First-principles data

Si, Pt substitutional, charge -1, spin 1/2, about C1 symmetry, nucleus: Pt with 4 Si at 2.31 to 2.34 Å, part of the defect and with the most spin; PBEsol on HSE06 geometries (remark: transition-metal guests' couplings missed their lab check; not the lowest state that a search found; the ground state is unsure; the orbital term is left out, and may be large); anisotropic ¹⁹⁵Pt hyperfine coupling constant b (A∥ = a + 2b) 167 MHz
first intermediate in the aqueous cleavage of the Si-Si bond of Si(SiH3)F2-SiH3 (a cluster model of silicon) by HF2⁻ with NH4⁺, 3 further explicit waters, etchant at 1 mol/L, its parts already together, associative path; at this point: adduct; B3LYP-D4/C-PCM; Si–Si distance to the leaving group 2.353 angstrom
(Ca, Ti)-codoped w-AlN with Ca on 25% and Ti on 25% of cation sites, stress-free, one quasi-random Al24Ca12Ti12N48 cell; r²SCAN+rVV10 (remark: this method missed its lab check); kt² 12.3 %
MgO, Fe-on-Mg substitution, charge +1, 5 unpaired electrons; DFT-HSE06; iron–oxygen distance for the 6 closest oxygen neighbors 2.05 angstrom; harmonic iron–oxygen stretch constant for the 6 closest oxygen atoms 2.2 eV/Å²
InGaZnO4 quenched into the amorphous state at 270 K ps⁻¹, O atom (bonded to 2 In and 1 Zn; to 2 In and 2 Zn without the defect; 3.18 Å from the defect) at an O vacancy (charge +2; the missing O was bonded to 2 In and 1 Zn; nearest metals Zn at 2.0 Å, In at 2.0 Å, In at 2.6 Å, Ga at 3.1 Å and Ga at 3.2 Å); HSE06 on r²SCAN geometries (remark: such values missed their lab check; a learned potential made the glass); ¹⁷O QCC (C_Q) 6.05 MHz
Cl⁻ formation from gaseous MoCl4I by electron-induced ion-pair dissociation, leaving MoCl3I⁺; PBE0-D3(BJ)//ωB97X-D3(BJ) (remark: not checked against measurements); thermochemical reaction threshold ΔE(0 K) 6.89 eV
Sc(cyclo[CCHCHCHCH])(Me-amd)Cp adsorbed on Al/Sc-terminated Al3Sc(111), Me-amd: N,N'-dimethylacetamidinate; rev-vdW-DF2; net adsorbate charge (Bader partitioning of the electron density) -1.05 e; ΔΦ upon adsorption (1 adsorbate per 2.03 nm²) -0.72 eV; ω_max of the adsorbate (harmonic) 3149 cm-1
clean (0001) surface of cobalt, reaction CoCp2 → C10H9Co* + H* (by C-H scission; CoCp2 = bis(cyclopentadienyl)cobalt), 0.84 nm² cell; RPBE//r²SCAN+rVV10 (remark: r2SCAN+rVV10 missed its lab check on barriers); apparent barrier (transition state vs. separated reactants) 0.39 eV
GaP, Au-on-Ga substitution, net spin 1 μB at charge -1 and 0 μB at charge -2; DD-r²SCAN (remark: such values missed their lab check); emission FWHM at 0 K for electron capture in charge state -1 0.13 eV; emission FWHM at 0 K for hole capture in charge state -2 0.13 eV
wurtzite AlN doped with B (8.33% of all cation sites), with the dopants filling adjacent c-planes in sequence, stress-free, Al44B4N48 cell; r²SCAN+rVV10; κ_⊥ (static, perpendicular to c, fixed strain) 8.42; c-axis static dielectric constant, strain-clamped 9.39
CoH(tmeda)Cl adsorbed on Al/Co-terminated CoAl(110), tmeda: tetramethylethylenediamine; rev-vdW-DF2 (remark: the program warned about an electronic state; some starts fell apart, so it may be short-lived); d(C–N) in the adsorbate 1.48 angstrom; C–C bond length in the adsorbate 1.51 angstrom; d(Co–Cl) in the adsorbate 2.59 angstrom; d(Co–H) in the adsorbate 1.70 angstrom
amorphous SiO2 with 4.1 OH/nm², reaction [C2H3O2]* + HfCl4 → Cl* + [C2H3O2]HfCl3 at a full inhibitor layer of acetic acid (bound by AcOH + OH* → C2H3O2* + H2O; 3.4 per nm²), less one molecule per cell,, 1.45 nm² cell; rev-vdW-DF2//r²SCAN+rVV10 (remark: not checked against measurements; one patch of a glass that a learned potential made; the slab has a lower form); apparent barrier (transition state vs. separated reactants) 0.37 eV; E_a from the adsorbed state 1.37 eV; ΔE_rxn (separated reactants → adsorbed products) -0.66 eV; E(separated products) − E(separated reactants) 0.10 eV
vacancy of Se beside a vacancy of Se across the layer in free-standing monolayer SnSe (puckered); rev-vdW-DF2 (remark: one charge is never the lowest in HSE06 (negative U); an unsure charge correction; such values missed their lab check); (+2/+1) double donor level above the valence band 0.27 eV; (+2/+1) double donor level below the conduction band 0.74 eV; vacuum-referenced (+2/+1) charge transition level -4.26 eV
Ru(0001) with adsorbed CHCHCHCHCHO; r²SCAN+rVV10//rev-vdW-DF2 (remark: the same calculation in rev-vdW-DF2 missed its lab check); formation energy E_f with respect to gaseous CH4, H2O and H2 4.26 eV
the gas-phase dissociative electron attachment e⁻ + InMeBr2 → InBr2⁻ + CH3; ωB97M-V//ωB97X-D3(BJ) (remark: not checked against measurements); thermochemical reaction threshold ΔE(0 K) -0.67 eV
D0a TaNi3, r2SCAN structure, axes a < c < b; HSE06 + Boltzmann transport with a constant mean free path (remark: not checked against measurements); transverse orbital magnetoresistance Δρ/ρ at Bλ = 100 T nm (averaged over three axes) 0.93 %; transverse orbital magnetoresistance Δρ/ρ at Bλ = 1000 T nm (averaged over three axes) 30 %; orbital LMR at B × MFP = 100 T nm (mean of three axes) 0.45 %; orbital LMR at B × MFP = 1000 T nm (mean of three axes) 9.5 %